First-principles data

1. T2-Al₂MgC₂, -2.4% biaxial strain in the (11-20) plane: GW (G₀W₀@PBE) theoretical minimum direct energy gap 3.590 eV
2. SnZrBa₂O₆ (P4/mmm), -0.5% uniaxial strain along [100]: r²SCAN E(ε) − E(0) 0.362 meV atom⁻¹, applied uniaxial stress (σ > 0 for tension) -1.358 GPa
3. AlGa₂InO₆ (R3), R3 order with 50% unlike pairs: PBE ΔH_f -2.0 eV per atom
4. MgB₂ZrO₆ (R-3): PBEsol θ_D from the mean sound velocity 686.0 K
5. Al₂GaInN₄ (I-4): PBE+D3 theoretical E_g 2.1 eV
6. RuNiGe2 (Pmc21), -1.2% biaxial strain in the (001) plane: r²SCAN lattice parameter a 3.123 Å, b 6.119 Å, unit cell dimension c 5.781 Å, ρ 9.171 g/cc, average nearest-neighbor distance 2.383 Å, shortest bond length from Ni to its first coordination sphere 2.356 Å
7. OsMnMoZr (I-4m2): PET-OMat-S (machine-learned potential) bulk modulus 189 GPa
8. Mn₄LiNaS₈ (F-43m): MACE-MPA-0 (machine-learned potential) (remark: without LO-TO splitting) highest-frequency Γ mode without LO–TO splitting 380 cm⁻¹
9. InSc₅N₆ (C2/m): r²SCAN ΔH_f -1.8 eV per atom
10. NiS (P6₃/mmc), on the lattice of NiSe: WC mean density of states in a window of roughly ±0.2 eV centred on E_F 0.838 states/eV per atom, avg. Fermi velocity v_F 3.048 10⁵ m/s, maximum atom-resolved spin moment 0.000 μ_B [lab value: unstrained NiS (B8, P63/mmc): ordered moment 1.5 μB (for Ni, 0 K)]
11. Co₂PF (R-3m): PBE (remark: doubtful: it includes the strain energy of another functional's geometry) ΔH_f -0.5 eV per atom
12. Ruddlesden-Popper Sr2ZrO4 (I4/mmm), at 8 GPa: PBEsol (V − V_0)/V_0 -5.380 %
13. C15 Pd₂Sr: AM05 bulk modulus 97 GPa
14. CuCaO₂ (Cmcm): LDA mean density of states in a window of roughly ±0.2 eV centred on E_F 0.168 states/eV per atom
15. InCuAg (I4mm), +1% uniaxial strain along [001]: PBE theoretical E_g 0.0 eV
16. hcp Y (P63/mmc), +0.75% uniaxial strain along [11-20]: PET-OMat-S (machine-learned potential) lowest optical-branch frequency at the BZ center (negative for an imaginary mode) 77.54 cm⁻¹